Formula, Case, Functional, Remark, Result
"cluster of 3 zinc atoms on a silanized, (101)-oriented α-cristobalite SiO2 substrate with 2.4 trimethylsilyloxy and 2.4 OH groups per square nanometre", "best structure from the search, no reaction with the substrate", rev-vdW-DF2, the same calculation in r2SCAN+rVV10 missed its lab check; an atom lies within the surface; includes the cost of raising sunken adatoms to the surface, binding energy per atom against isolated adatoms (positive if bound) 0.02 eV
"Pd_5 on O-terminated TiN(111), O filling every site of the next N layer", "best structure from the search, no reaction with the substrate", RPBE, the same calculation in r2SCAN+rVV10 missed its lab check; an idealized termination, binding energy per atom against isolated adatoms (positive if bound) 0.80 eV; energy to detach one atom as an isolated adatom 0.88 eV; binding energy per atom against free atoms (positive if bound) 1.65 eV; energy to split into adsorbed clusters of 3 and 2 atoms 2.50 eV
Nb_2 supported on hydroxylated α-Al2O3 (0001) with 15.3 bridging OH/nm², "best structure from the search, no reaction with the substrate", PBEsol, the same calculation in r2SCAN+rVV10 missed its lab check; may include a change of the surface itself; rests on an intact structure that is metastable against reacting with the surface, binding energy per atom against isolated adatoms (positive if bound) 2.13 eV; energy to detach one atom as an isolated adatom 4.26 eV; energy per atom relative to the bulk metal 4.12 eV
Mg_5 on clean rutile TiO2(110), "best structure from the search, no reaction with the substrate", r2SCAN+rVV10, "this method missed its lab check; a larger cell may hold a lower, longer shape; depends on the slab's thickness", binding energy per atom against isolated adatoms (positive if bound) -0.21 eV; energy to detach one atom as an isolated adatom -0.57 eV; energy per atom relative to the bulk metal -0.44 eV; binding energy per atom against free atoms (positive if bound) 2.26 eV; energy to split into adsorbed clusters of 3 and 2 atoms -1.12 eV
Pd_4 on hydroxylated m-HfO2(-111) (2.3 terminal and 2.3 bridging OH groups per nm²), "best structure from the search, no reaction with the substrate", rev-vdW-DF2, the same calculation in r2SCAN+rVV10 missed its lab check; may include a change of the surface itself, binding energy per atom against isolated adatoms (positive if bound) 0.10 eV; energy to detach one atom as an isolated adatom 0.92 eV; energy per atom relative to the bulk metal 1.55 eV; binding energy per atom against free atoms (positive if bound) 2.47 eV; energy to split into adsorbed clusters of 2 and 2 atoms 1.10 eV
supported Cu_2 cluster on bare m-WO3(001), "best structure from the search, no reaction with the substrate", rev-vdW-DF2, the same calculation in r2SCAN+rVV10 missed its lab check, binding energy per atom against isolated adatoms (positive if bound) -0.46 eV; energy to detach one atom as an isolated adatom -0.91 eV; energy per atom relative to the bulk metal 0.92 eV; binding energy per atom against free atoms (positive if bound) 2.68 eV
In_4 on single-layer MoTe2, "best structure from the search, no reaction with the substrate", r2SCAN+rVV10, this method missed its lab check, binding energy per atom against isolated adatoms (positive if bound) 0.47 eV; energy to detach one atom as an isolated adatom 1.14 eV; binding energy per atom against free atoms (positive if bound) 1.79 eV; energy to split into adsorbed clusters of 2 and 2 atoms 1.49 eV
clean TaC(100) surface with an adsorbed Fe_3 cluster, "best structure from the search, no reaction with the substrate", r2SCAN+rVV10, this method missed its lab check, binding energy per atom against isolated adatoms (positive if bound) 0.49 eV; energy to detach one atom as an isolated adatom 0.75 eV; energy per atom relative to the bulk metal 1.21 eV; binding energy per atom against free atoms (positive if bound) 3.68 eV
a 3-atom Al cluster on bare RuAl(110), "lowest form found, unreacted with the surface", r2SCAN+rVV10, this method missed its lab check; the program warned about an electronic state; the slab's magnetism may be an artefact, binding energy per atom against isolated adatoms (positive if bound) 0.04 eV; energy to detach one atom as an isolated adatom 0.06 eV; energy per atom relative to the bulk metal -0.84 eV; binding energy per atom against free atoms (positive if bound) 4.58 eV
clean InP(110) surface with an adsorbed Ru_2 cluster, "lowest-energy configuration found, surface reaction allowed", PBEsol, "the same calculation in r2SCAN+rVV10 missed its lab check; may include a change of the surface itself; an atom lies within the surface; it reacts with the surface, and a lower structure may well be missing", binding energy per atom against isolated adatoms (positive if bound) 0.40 eV
4-atom magnesium cluster on the (111) surface of rhodium, "best structure from the search, no reaction with the substrate", r2SCAN+rVV10, this method missed its lab check; the slab's magnetism may be an artefact, binding energy per atom against isolated adatoms (positive if bound) -0.05 eV; energy to detach one atom as an isolated adatom -0.14 eV; energy per atom relative to the bulk metal -0.96 eV; binding energy per atom against free atoms (positive if bound) 2.78 eV; energy to split into adsorbed clusters of 2 and 2 atoms -0.08 eV
"cluster of 2 Pt atoms on pristine, unpassivated wurtzite ZnO(10-10)", "best structure from the search, no reaction with the substrate", HSE06+D3(BJ)//r2SCAN+rVV10, the same calculation in r2SCAN+rVV10 missed its lab check; the intact adatom is only metastable, binding energy per atom against isolated adatoms (positive if bound) 0.50 eV; energy to detach one atom as an isolated adatom 1.01 eV
clean MgO(100) surface with an adsorbed Nb_2 cluster, "best structure from the search, no reaction with the substrate", rev-vdW-DF2, "the same calculation in r2SCAN+rVV10 missed its lab check; a cluster changed between flat and heaped in this method; the heaped form may be barely stable, or a saddle", binding energy per atom against isolated adatoms (positive if bound) 2.17 eV; energy to detach one atom as an isolated adatom 4.34 eV; energy per atom relative to the bulk metal 3.52 eV
"a 5-atom Mg cluster on Si(111), with one CH3 on each top Si atom", "lowest form found, unreacted with the surface", r2SCAN+rVV10, "this method missed its lab check; a larger cell may hold a lower, longer shape", binding energy per atom against isolated adatoms (positive if bound) 0.42 eV; energy to detach one atom as an isolated adatom 0.46 eV; energy per atom relative to the bulk metal 1.29 eV; binding energy per atom against free atoms (positive if bound) 0.53 eV; energy to split into adsorbed clusters of 3 and 2 atoms 1.27 eV
Mn_3 on single-layer MoS2, "best structure from the search, no reaction with the substrate", PBEsol, the same calculation in r2SCAN+rVV10 missed its lab check; rests on an intact structure that is metastable against reacting with the surface; its magnetic state differs between methods, binding energy per atom against isolated adatoms (positive if bound) 0.76 eV; energy to detach one atom as an isolated adatom 1.52 eV
clean GaAs(110) surface with an adsorbed Fe_6 cluster, "best structure from the search, no reaction with the substrate", HSE06+D3(BJ)//r2SCAN+rVV10, "the same calculation in r2SCAN+rVV10 missed its lab check; a larger cell may hold a lower, longer shape; rests on an intact structure that is metastable against reacting with the surface", binding energy per atom against isolated adatoms (positive if bound) 0.57 eV; binding energy per atom against free atoms (positive if bound) 2.52 eV
Ni_n cluster (n = 2) on a 4H-SiC(0001) slab with all top Si atoms singly H-terminated, "lowest-energy configuration found, surface reaction allowed", rev-vdW-DF2, "the same calculation in r2SCAN+rVV10 missed its lab check; it reacts with the surface, and a lower structure may well be missing", binding energy per atom against isolated adatoms (positive if bound) 0.31 eV; energy per atom relative to the bulk metal 1.54 eV
cluster of 2 titanium atoms on the molybdenum (110) surface with half a monolayer of oxygen ordered (2×1) in threefold hollow sites, "lowest-energy configuration found, surface reaction allowed", RPBE, "the same calculation in r2SCAN+rVV10 missed its lab check; it reacts with the surface, and a lower structure may well be missing", binding energy per atom against isolated adatoms (positive if bound) 0.91 eV; energy per atom relative to the bulk metal -1.11 eV; binding energy per atom against free atoms (positive if bound) 5.92 eV
4-atom bismuth cluster on the (111) surface of silver, "best structure from the search, no reaction with the substrate", PBEsol, the same calculation in r2SCAN+rVV10 missed its lab check, binding energy per atom against isolated adatoms (positive if bound) 0.45 eV; energy to detach one atom as an isolated adatom 0.48 eV; binding energy per atom against free atoms (positive if bound) 3.25 eV; energy to split into adsorbed clusters of 2 and 2 atoms 0.93 eV
a 4-atom In cluster on β-Si3N4(10-10) with 4.5 NH2 and 4.5 NH per nm², "lowest form found, unreacted with the surface", PBEsol, the same calculation in r2SCAN+rVV10 missed its lab check, binding energy per atom against isolated adatoms (positive if bound) 1.03 eV; binding energy per atom against free atoms (positive if bound) 1.79 eV; energy to split into adsorbed clusters of 2 and 2 atoms 2.42 eV
a 6-atom In cluster on monolayer 1T-PtSe2, "lowest form found, unreacted with the surface", rev-vdW-DF2, the same calculation in r2SCAN+rVV10 missed its lab check, binding energy per atom against isolated adatoms (positive if bound) 0.11 eV; energy to detach one atom as an isolated adatom 0.18 eV; binding energy per atom against free atoms (positive if bound) 1.93 eV; energy to split into adsorbed clusters of 4 and 2 atoms 0.40 eV; energy to split into adsorbed clusters of 3 and 3 atoms 0.47 eV
a 6-atom Bi cluster on monolayer WS2, "lowest form found, unreacted with the surface", HSE06+D3(BJ)//r2SCAN+rVV10, the same calculation in r2SCAN+rVV10 missed its lab check, binding energy per atom against isolated adatoms (positive if bound) 1.85 eV; binding energy per atom against free atoms (positive if bound) 2.37 eV; energy to split into adsorbed clusters of 4 and 2 atoms 1.47 eV
2-atom antimony cluster on the (111) surface of platinum, "best structure from the search, no reaction with the substrate", RPBE, the same calculation in r2SCAN+rVV10 missed its lab check, binding energy per atom against isolated adatoms (positive if bound) -0.23 eV; energy to detach one atom as an isolated adatom -0.47 eV; binding energy per atom against free atoms (positive if bound) 3.95 eV
Nb_2 cluster on Ru(0001) with a 1/4 ML (2×2) O overlayer in hcp hollow sites, "lowest-energy configuration found, surface reaction allowed", r2SCAN+rVV10, "this method missed its lab check; it reacts with the surface, and a lower structure may well be missing; the slab's magnetism may be an artefact", binding energy per atom against isolated adatoms (positive if bound) 0.95 eV; energy per atom relative to the bulk metal -1.45 eV; binding energy per atom against free atoms (positive if bound) 8.21 eV